Simulation summary

- Li2NiAl8 in P4/mmm, tetragonal: r²SCAN interband ε2 (0.5 eV) 107, interband ε2 (0.75 eV) 58, interband ε2 (1 eV) 53, interband ε2 (1.25 eV) 50, interband ε2 (1.5 eV) 45, interband ε2 (2 eV) 30